Q: What does DFT (LDA) give for Ag2HfWO6 (R3)?
A: The calculated minimum direct band gap is 1.927 eV.

Task: estimate the HSE12 result for BiAsTe3 (P2_1/m).
Answer: calculated minimum direct band gap 1.319 eV

Task: estimate the HSE06+D3(BJ) result for TiSe3 (Cmcm) (remark: doubtful).
Answer: calculated minimum direct band gap 0.637 eV

Q: What does DFT (r2SCAN) give for Rb2TaSBr5 (I4mm) (on the lattice of Cs2TaSBr5)?
A: The calculated minimum direct band gap is 2.134 eV.

Task: estimate the HSE06+D3(BJ) result for C4H6 (C2/m) (-0.75% biaxial strain in the (001) plane).
Answer: calculated minimum direct band gap 6.271 eV

Q: What does hybrid DFT (HSE06) give for KSbF6 (Fm-3m)?
A: The calculated minimum direct band gap is 7.457 eV.

Q: What does PBEsol+D3(BJ) give for Al6Se5S (P3m1)?
A: The calculated minimum direct band gap is 2.134 eV.

Task: estimate the hybrid DFT (HSE06) result for Na2CuCl3 (I4/mmm).
Answer: calculated minimum direct band gap 3.866 eV

Q: What does CAM-B3LYP give for Sr12Si3GeO4 (Pm)?
A: The calculated minimum direct band gap is 3.151 eV.

Q: What does hybrid DFT (HSE06) give for pyrite-type GeN2 (-1% biaxial strain in the (001) plane)?
A: The calculated minimum direct band gap is 4.582 eV.

Task: estimate the hybrid DFT (HSE06) result for Mg3SnSi2O8 (C2/m) (+1% biaxial strain in the (100) plane).
Answer: calculated minimum direct band gap 3.602 eV, elastic strain energy 1.310 meV/atom and average in-plane stress (tensile positive) 1.955 GPa

Task: estimate the hybrid DFT (HSE06) result for Sc2Se2Te (Immm) (-0.5% biaxial strain in the (001) plane).
Answer: calculated minimum direct band gap 2.088 eV, harmonic average of the effective mass of holes over crystal directions 0.246 mₑ, elastic strain energy 0.527 meV/atom and average in-plane stress (tensile positive) -0.629 GPa

Task: estimate the MVS result for NaCaScF6 (P3).
Answer: calculated minimum direct band gap 7.227 eV

As measured, unstrained ZnSiAs2 (chalcopyrite, I-42d) has a smallest direct gap of 2.13 eV (300 K, A transition, pseudodirect material).
Task: estimate the hybrid DFT (HSE06) result for chalcopyrite ZnSiAs2 (-1.2% biaxial strain in the (110) plane).
Answer: calculated minimum direct band gap 1.687 eV, elastic strain energy 3.500 meV/atom and average in-plane stress (tensile positive) -2.018 GPa

Q: What does HSE06+D3 give for InGeTe3 (R-3)?
A: The calculated minimum direct band gap is 1.303 eV.

Task: estimate the r²SCAN+rVV10 result for H4CdO2F2 (C2/m) (on the lattice of H4NiO2F2).
Answer: calculated minimum direct band gap 4.651 eV

Q: What does GLLB-SC give for n-butane (C4H10)?
A: The calculated minimum direct band gap is 11.25 eV.

Q: What does hybrid DFT (HSE06) give for Y2C3N6 (C2/m) (-1% uniaxial strain along [010])?
A: The calculated minimum direct band gap is 3.812 eV, the elastic strain energy is 0.498 meV/atom and the uniaxial stress (tension positive) is -1.102 GPa.

Task: estimate the GW (G₀W₀@PBE) result for Si4Ge3Sn (Pmm2).
Answer: calculated minimum direct band gap 0.868 eV

Task: estimate the evGW0@r²SCAN result for Ti3Pt4Bi4 (I-42m) (-1% biaxial strain in the (100) plane).
Answer: calculated minimum direct band gap 1.092 eV

Task: estimate the mTASK result for delafossite CuAlO2 (R-3m) (+2% uniaxial strain along [0001]).
Answer: calculated minimum direct band gap 3.342 eV

Q: What does r²SCAN+rVV10 give for antiperovskite Ca3SnO (Pm-3m) (-0.75% biaxial strain in the (110) plane) (remark: doubtful: the gap is so narrow that the bands may be crossed or inverted)?
A: The calculated minimum direct band gap is 0.052 eV.

Task: estimate the hybrid DFT (HSE06) result for RbKH2I4 (I422).
Answer: calculated minimum direct band gap 4.697 eV

Q: What does sX-LDA give for IrSnTe (P2_1/c)?
A: The calculated minimum direct band gap is 0.650 eV and the median photon energy hν for optical transitions is 2.737 eV.